{"compound": "4H-SiC", "system": "complex of interstitial C and an O interstitial defect, 4H polytype, charge +2, Cs symmetry, local vibrational mode: the 3rd highest of 6 found about its light atoms", "method": "RPBE at r2SCAN's lattice", "remark": "further local modes may be missing", "mode frequency (harmonic) [1/cm]": 1032}
{"compound": "monoclinic HfO2", "space_group": "P21/c", "system": "Pd on Hf's site", "method": "DD-RSH-CAM", "remark": "less sure for a partly filled d or f shell", "E(−3/−4) - E_VBM [eV]": 6.28, "E_CBM - E(−3/−4) [eV]": 0.51}
{"compound": "monoclinic ZnGaInO4", "space_group": "P2/m, #10", "system": "Mn-for-Ga substitution, cation-ordered structure, total magnetic moment 4 μB for q = 0 and 5 μB for q = -1", "method": "DD-r2SCAN", "remark": "such values missed their lab check", "free-to-bound emission linewidth at 0 K (hole capture in charge state -1) [eV]": 0.56}
{"compound": "SiH(OH)2–OSiH3 + H3PO4 reaction in water (Si–O cleavage, cluster model of hydrogen silsesquioxane)", "system": "1 M etchant, 3 more waters treated explicitly, associative channel", "method": "PBE0-D3(BJ)/SMD//B3LYP-D4", "remark": "this method missed its lab check; the change with temperature is unreliable", "log10 k (Eyring, per bond, k in s⁻¹, 80 °C, 1 M etchant)": 1.3, "log10 k (Eyring, per bond, k in s⁻¹, 160 °C, 1 M etchant)": 1.7}
{"compound": "Ta(HF)NF2* dissociation into TaNF2* + HF* on the nitrogen-terminated (10-11) surface of ε-TaN", "method": "harmonic transition-state theory on optB88-vdW//rev-vdW-DF2", "remark": "the same calculation in rev-vdW-DF2 missed its lab check on barriers; freeing the products takes more than this barrier; a reactant or product has no intact minimum; further bonds break past the saddle", "log10 k_fwd (s⁻¹) at 200 °C": 11.9, "log10 k_fwd (s⁻¹) at 300 °C": 12.1, "log10 k_fwd (s⁻¹) at 400 °C": 12.3}
{"compound": "Mo monomer on Mo(211)", "method": "transition-state theory on PBEsol with r2SCAN+rVV10's prefactor", "remark": "the same calculation in r2SCAN+rVV10 missed its lab check on barriers; the prefactor is assumed, and may be tenfold off", "single-path rate of place exchange between adatom and surface atom at 25 °C [s⁻¹]": 1.6e-08, "single-path rate of place exchange between adatom and surface atom at 100 °C [s⁻¹]": 0.00019, "single-path rate of place exchange between adatom and surface atom at 250 °C [s⁻¹]": 8.5, "single-path rate of place exchange between adatom and surface atom at 400 °C [s⁻¹]": 3200}
{"compound": "polar orthorhombic HfO2 whose cation sites are 6.25% Y and 6.25% Sc, with 3.12% of the O sites vacant to compensate", "system": "0 GPa, Hf28Y2Sc2O62 quasirandom supercell, single configuration, single domain, 1-axis on the long axis, 3-axis on the polarization vector as defined from cubic fluorite", "method": "r²SCAN", "remark": "not checked against measurements", "elastic stiffness coefficient c44 (Voigt notation) [GPa]": 82, "elastic stiffness coefficient c55 (Voigt notation) [GPa]": 74, "elastic stiffness coefficient c66 (Voigt notation) [GPa]": 109}
{"compound": "amorphous Ga2O3", "system": "O atom (bonded to 3 Ga; 3.99 Å from the defect) at interstitial H (charge -1; as a hydroxyl; nearest metals Ga at 2.6 Å, Ga at 2.6 Å, Ga at 2.8 Å, Ga at 2.9 Å and Ga at 3.1 Å)", "method": "HSE06 on r2SCAN geometries", "remark": "such values missed their lab check; a learned potential made the glass; metals trap two of the electrons, and in HSE06 such forms are almost never as stable as charge +1; includes a lasting rearrangement of the glass", "NQCC C_Q for ¹⁷O [MHz]": 4.96}
{"compound": "the gas-phase dissociation CuF(OH)⁻ → CuF⁻ + OH", "method": "ωB97M-V//ωB97X-D3(BJ)", "remark": "not checked against measurements; the double hybrid and the other functionals disagree", "dissociation energy at 0 K [eV]": 4.56}
{"compound": "N_O defect in a-Ga-Zn-O (Ga/Zn = 1/5)", "system": "O site initially coordinated by four Zn (1.90, 1.95, 1.99, 2.06 Å), Fermi level at the CBM, chemical potentials from ½N2 and ½O2", "method": "r²SCAN", "remark": "a learned potential made the glass; not checked against measurements, and a related check on crystals missed; a single hole may be bound too weakly; one site in one model", "energy of formation for charge state 0 [eV]": 4.39}
{"compound": "single Au atom on suspended single-layer 1H-WS2 with one V_S in the top face", "system": "adatom arriving from the upper side, at its relaxed position, 80-atom periodic layer", "method": "HSE06+rVV10 on r2SCAN+rVV10 geometries", "highest occupied eigenvalue aligned to the electrostatic vacuum potential on the atom's side [eV]": -4.90, "LUMO energy referenced to vacuum at the atom-bearing face [eV]": -4.16}
{"compound": "B + Si system (two neutral atoms in free space)", "system": "lowest electronic state found, relative to the separated-atom limit", "method": "scalar-relativistic ωB97M-V", "remark": "not checked against measurements", "interaction energy at a separation of 1.3 Å [eV]": 4.329, "interaction energy at a separation of 1.4 Å [eV]": 1.361, "interaction energy at a separation of 1.5 Å [eV]": -0.688, "interaction energy at a separation of 1.6 Å [eV]": -2.097}
{"compound": "W", "space_group": "Im-3m", "system": "F trapped at a vacancy", "method": "PBEsol on rescaled r2SCAN geometries", "remark": "not checked against measurements", "common logarithm of the vacancy content per matrix atom that puts half of the F in F–vacancy complexes at 100 °C": -57.3, "common logarithm of the vacancy content per matrix atom that puts half of the F in F–vacancy complexes at 400 °C": -32.3, "common logarithm of the vacancy content per matrix atom that puts half of the F in F–vacancy complexes at 800 °C": -20.7}
{"compound": "F atom loss from gaseous NbF4 to form NbF3", "method": "CCSD(T)//ωB97X-D3(BJ)", "remark": "not checked against measurements; a ground state's spin is unsure", "BDE at 0 K [eV]": 5.71}
{"compound": "elementary step CH3N(CH)CH3* + * → CH3N(C)CH3* + H* on Rh(111)", "method": "RPBE//rev-vdW-DF2", "remark": "not checked against measurements", "reaction energy with each species adsorbed separately [eV]": -0.80}
{"compound": "trigonal Cu3P", "space_group": "P-3m1, #164", "system": "relaxed using the r2SCAN functional", "method": "HSE06", "remark": "the lattice has imaginary phonons at 295 K in one or more functionals", "ballistic conductance per unit area across the (0001) plane [×10¹⁵ S/m²]": 0.389, "ballistic conductance per unit area across the (10-10) plane [×10¹⁵ S/m²]": 0.515, "ballistic conductance per unit area across the (11-20) plane [×10¹⁵ S/m²]": 0.504, "ballistic conductance per unit area across the (10-11) plane [×10¹⁵ S/m²]": 0.512}
{"compound": "an isolated pair of neutral C and Ir atoms", "system": "lowest electronic state found, spin-unrestricted", "method": "scalar-relativistic r2SCAN", "⟨S²⟩ at 1.1 Å": 0.75, "⟨S²⟩ at 1.2 Å": 0.75, "⟨S²⟩ at 1.3 Å": 0.75, "⟨S²⟩ at 1.4 Å": 0.75}
{"compound": "Ge-I", "system": "Mg interstitial defect", "method": "DD-RSH-CAM", "remark": "a lower state may be missing; a further charge may be stable; this method missed its lab check", "most positive stable charge state [e]": 2, "lowest stable defect charge state [e]": 0.00}
{"compound": "NH2/NH-terminated amorphous Si3N4 (4.3 NH2/nm², 4.3 NH/nm²)", "system": "dichlorobis(cyclopentadienyl)hafnium adsorbed on a full inhibitor layer of acetylacetone (enol) (bound by Hacac + NH2* → C5H7O2* + NH3; 3.4 per nm²), less one molecule per cell,, 1.16 nm² supercell", "method": "transition-state theory on r2SCAN+rVV10", "remark": "not checked against measurements; one patch of a glass that a learned potential made; the slab has a lower form; with estimated vibrations", "molecular desorption activation energy from the local Arrhenius slope at 250 °C [eV]": 0.85, "log10(ν_des / s⁻¹) for desorption of the intact molecule at 250 °C": 17.6, "base-10 logarithm of the rate constant for desorption of the intact molecule in s⁻¹ at 150 °C": 7.5, "base-10 logarithm of the rate constant for desorption of the intact molecule in s⁻¹ at 250 °C": 9.5, "base-10 logarithm of the rate constant for desorption of the intact molecule in s⁻¹ at 350 °C": 10.8}
{"compound": "dissociation of gas-phase SnF4(OH2) on electron capture into neutral F and a loose fragment complex of overall formula SnF3(OH2)⁻", "method": "ωB97M-V//ωB97X-D3(BJ)", "remark": "not checked against measurements", "thermodynamic energy threshold E_thr at 0 K [eV]": 0.52}
{"compound": "wurtzite GaN(0001) sandwiched between short-circuited Re(0001) electrodes", "system": "8 cation planes thick, hcp Re strained to fit the film, abrupt single-domain model, at the interface that the polarization points away from", "method": "r2SCAN+rVV10", "remark": "not checked against measurements", "distance along the interface normal from the film's last cations to the 1st electrode layer [Å]": 2.68, "first-layer buckling of the electrode [Å]": 0.19, "Q_Bader/A of the electrode's nearer half [e/nm²]": 3.99, "mean Bader charge on the outermost nitrogen atoms of the film [e]": -1.54, "maximum protrusion of film nitrogen beyond the film's outermost cations [Å]": 0.84}
{"compound": "a stack of MoSe2, WSe2 and WSe2 (bottom to top) in AbA CaC AcA stacking", "system": "sites lettered from the bottom, anions in capitals, strained to a common lattice", "method": "HSE06 on r2SCAN+rVV10 geometries", "remark": "not checked against measurements", "zone-center VBM energy with the top-side vacuum level set to zero [eV]": -5.315, "contribution of layer 1 from the bottom to the valence band maximum [%]": 15, "contribution of layer 2 from the bottom to the valence band maximum [%]": 61, "contribution of layer 3 from the bottom to the valence band maximum [%]": 24, "CB edge position (K point) vs. top vacuum level [eV]": -3.740, "fraction of the CBM probability density in layer 1 from the bottom [%]": 100}
{"compound": "w-Al0.67Sc0.33N:La with La at 8.33% of cation sites", "system": "(0001) thin film under -3% biaxial strain, one quasirandom Al28Sc16La4N48 supercell", "method": "PBEsol", "remark": "not checked against measurements", "piezoelectrically stiffened longitudinal sound velocity along the c axis [km s⁻¹]": 8.21}
{"compound": "a-In–Ga–Zn–O with cation ratio In:Ga:Zn = 1:1:4", "system": "O atom (bonded to 4 Zn; 3.17 Å from the defect) at an O vacancy holding two H (charge +2; as one H on metal and a hydroxyl; the missing O was bonded to 2 Ga and 1 Zn; nearest metals Ga at 1.8 Å, Zn at 1.9 Å, Ga at 2.0 Å, Ga at 3.2 Å and Ga at 3.4 Å)", "method": "r²SCAN", "remark": "not checked against measurements; a learned potential made the glass; without the cell's charged background, about 0.2 eV higher per unit of positive charge; with the core hole its sign may differ", "O 1s XPS binding energy shift (initial-state approximation) referenced to the mean of all O sites in the defect-free film [eV]": 0.21, "ΔE_B(O 1s, initial state) with respect to the same site in the defect-free cell [eV]": 0.20}